Crystal & Case & Theory & Remark & Reaction energy (final less initial state) [eV] \\
\hline
dangling bond on a silicon atom with two Si and one O nearest neighbors, in the vicinity of the interface of the Si(001)/SiO$_{2}$/HfO$_{2}$ stack & 0.6 Å into the Si from interface 1, the upper (001) face of Si against SiO2, total charge 0, reaction: Si• + H2S → Si-SH + H & r2SCAN+rVV10 & one path at one site in one model; the released atom ends up bonded, not free; not checked against measurements & -1.06 \\
dangling bond on a Si atom with two Si-Ge bonds and one Si-O bond near the interface of a HfO$_{2}$/SiO$_{2}$ gate stack on Si$_{0.75}$Ge$_{0.25}$(001) pseudomorphically strained to Si & 0.4 Å into the Si0.75Ge0.25 from interface 4, the lower (001) face of Si0.75Ge0.25 against SiO2, total charge 0, reaction: among the atoms of Si-H + HCl, a step that breaks Si-H, O-H and Hf-Cl and forms Si-Cl and H-H & r2SCAN & one path at one site in one model; the products have a lower arrangement; not checked against measurements & 1.13 \\